Calculated properties

Ba1 O9 Ru3 (space group No. 11) by DFT-HSE06 → computed minimum direct energy gap 0.45 eV
Cs2 Mg1 Np2 S6 (space group No. 12) by DFT-HSE06 → computed minimum direct energy gap 2.57 eV
Hf1 S4 Sr2 (space group No. 11) by DFT-HSE06 → computed minimum direct energy gap 3.37 eV, computed band gap in the presence of spin-orbit coupling 3.37 eV, computed direct band gap with SOC 3.37 eV
Cs1 P1 Pb1 Se4 (space group No. 62) by DFT-HSE06 → computed minimum direct energy gap 2.42 eV, computed band gap in the presence of spin-orbit coupling 2.19 eV, computed direct band gap with SOC 2.24 eV; vs experimental value: band gap = 2.08 eV (orthorhombic)